Calculated properties

- Bi1 Ge1 In1 Sn1 Te6 (R3), temperature: 900, bands: hse06, carriers: electrons, doping: 19: AMSET without the carriers' screening of phonons (r²SCAN's bands fitted to HSE06's, with spin-orbit coupling) Fröhlich scattering rate for electrons in the pristine material at 900 K 174.4 per ps, Seebeck coefficient calculated with AMSET at 900 K and an electron concentration of 10¹⁹ cm⁻³ -428 μV K⁻¹
- LaOSe (Cmce), temperature: 900, bands: hse06, carriers: electrons, doping: 19: AMSET without the carriers' screening of phonons (r²SCAN's bands fitted to HSE06's, with spin-orbit coupling) Fröhlich scattering rate for electrons in the pristine material at 900 K 532.8 per ps, Seebeck coefficient calculated with AMSET at 900 K and an electron concentration of 10¹⁹ cm⁻³ -594 μV K⁻¹